Simulation summary

formula & symmetry & functional & result \\
\hline
Y2Au3Zn & Fmmm & r²SCAN & D(E$_{F}$) 0.68 per eV per atom \\
La3Ir2Zn9 & Immm & r²SCAN & occupation n_5d per La atom 2.9; occupied La 5d band center relative to the Fermi level -2.32 eV; occupation n_4f per La atom 0.2; occupied La 4f band center relative to the Fermi level -1.50 eV; occupation n_5d per Ir atom 8.4; occupied Ir 5d band center relative to the Fermi level -2.24 eV \\
BaTiTeO$_{6}$ & P$\bar{3}$1c & r²SCAN & occupation n_5p per Te atom 1.2; DOS-weighted average of E − E$_{VBM}$ over occupied Te 5p states -4.74 eV; occupation n_2p per O atom 5.0; DOS-weighted average of E − E$_{VBM}$ over occupied O 2p states -1.83 eV \\
indium bismuthide (InBi) & P6$_{3}$/m & r2SCAN+rVV10 & Fermi-level DOS including spin-orbit effects 0.60 per eV per atom \\
LiNp$_{4}$O$_{12}$ & P$\bar{1}$ & r²SCAN & effective mass of electrons in the [011] direction 1.6 m_e; electron effective mass along an axis tilted 2 degrees from [101] 3.0 m_e; electron effective mass along an axis tilted 2 degrees from [110] 23 m_e \\
Tl$_{2}$ReF$_{6}$ & P$\bar{3}$m1 & r²SCAN & volume 16.6 Å³/atom \\
Tl$_{2}$Pb$_{3}$I$_{8}$ & C2/m & r2SCAN+rVV10 & occupation n_6s per Tl atom 2.0; DOS-weighted average of E − E$_{VBM}$ over occupied Tl 6s states -4.09 eV; occupation n_6p per Tl atom 0.9; occupation n_6s per Pb atom 2.0; DOS-weighted average of E − E$_{VBM}$ over occupied Pb 6s states -6.97 eV; occupation n_6p per Pb atom 1.6 \\
MgAl$_{2}$TeO$_{6}$ & C2/c & r²SCAN & formation energy from the elements -2.54 eV atom⁻¹ \\